Simulation summary

Task: estimate the B3LYP-D4/C-PCM with no outer waters result for Cu(C7H5O2)(H2O)5⁺ (aq) (octahedral, doublet, ligand bound by 1 carboxyl O; ligand, in any protonation state: benzoate).
Answer: bond distance d(O–H) for the H with the most positive atomic charge 0.972 Å, ZPVE 594.3 kJ mol⁻¹ and coordination number of Cu 6